Calculated properties

r2SCAN + spin-orbit coupling gives mobile electrons in Mg3HgO4 (space group Cmmm) a Seebeck coefficient at 900 K and a carrier concentration of 1e+18 cm⁻³ of -468 uV/K, a Seebeck coefficient at 900 K and a carrier concentration of 1e+19 cm⁻³ of -275 uV/K and a Seebeck coefficient at 900 K and a carrier concentration of 1e+20 cm⁻³ of -110 uV/K.

r2SCAN+rVV10 predicts that Bi2Sn3Te6 (space group R-3m) has a convex hull distance ΔE_hull of 3 meV atom⁻¹, a cohesive energy per atom of 3.05 eV per atom, a density ρ of 7.00 g/cc and a ΔE_f with SOC of -0.238 eV per atom.

r2SCAN predicts that CuGaSeS (space group I212121) has an rms vibrational amplitude of Cu in the a direction at 298 K of 0.125 Å, a Cu rms displacement from equilibrium along b, ⟨u_b²⟩^(1/2), at 298 K of 0.119 Å, a r.m.s. amplitude of thermal vibration of Cu along the c-axis at T = 298 K of 0.122 Å, an rms vibrational amplitude of Ga in the a direction at 298 K of 0.094 Å, a Ga rms displacement from equilibrium along b, ⟨u_b²⟩^(1/2), at 298 K of 0.096 Å and a r.m.s. amplitude of thermal vibration of Ga along the c-axis at T = 298 K of 0.093 Å.

r2SCAN+U gives Cr2SiO4 (space group Fddd) (at 600 kelvin) a phonon thermal conductivity of 6.4 W m-1 K-1, a κ_L (isotopically pure) of 6.4 W m-1 K-1, a lattice thermal conductivity at a grain size of 100 nm of 5.0 W m-1 K-1, a phonon thermal diffusivity D_ph of 1.9 mm²/s, a C_V of 3.37 MJ/(m³ K) and a heat-capacity-weighted anharmonic linewidth-to-frequency ratio in percent of 3.2.